Simulation summary

compound & space group & method & result \\
\hline
Zn2TeSe & P-4m2 & GGA-PBEsol & VRH shear modulus G 25.18 GPa; aggregate Young's modulus Y (VRH) 65.62 GPa; maximum zone-centre phonon frequency ω$_{max}$ of the modelled cell 195.9 cm⁻¹; ΔE$_{mix}$ vs. F$\bar{4}$3m ZnSe and F$\bar{4}$3m ZnTe 22.82 meV/atom; Poisson's ratio (Voigt–Reuss–Hill average) 0.303; longitudinal wave velocity of the polycrystalline aggregate 3.998 km/s \\
ordered Hg$_{0.5}$Zn$_{0.5}$Te & P$\bar{4}$m2, tetragonal & PET-OMAD-S (machine-learned potential) & VRH shear modulus G 16.50 GPa; aggregate Young's modulus Y (VRH) 44.07 GPa; elastic stiffness constant C$_{11}$ 71.12 GPa; elastic stiffness constant C$_{12}$ 24.22 GPa; elastic stiffness constant C$_{13}$ 38.63 GPa; elastic stiffness constant C$_{33}$ 57.31 GPa \\
iron arsenide sulfide (FeAsS) & P2$_1$/c, monoclinic & PET-OMAD-S (machine-learned potential) & VRH shear modulus G 111.2 GPa; aggregate Young's modulus Y (VRH) 267.2 GPa; Poisson's ratio (Voigt–Reuss–Hill average) 0.201; longitudinal wave velocity of the polycrystalline aggregate 6.775 km/s; shear sound speed (polycrystalline) 4.143 km/s; Θ$_D$ (elastic) 566.3 K \\
tricalcium dibismuthide (Ca$_3$Bi$_2$) & P$\bar{3}$m1, trigonal & PET-OMAD-S (machine-learned potential) & VRH shear modulus G 13.29 GPa; aggregate Young's modulus Y (VRH) 34.99 GPa; elastic stiffness constant C$_{11}$ 54.68 GPa; elastic stiffness constant C$_{12}$ 28.43 GPa; elastic stiffness constant C$_{13}$ 26.42 GPa; elastic stiffness constant C$_{33}$ 30.97 GPa \\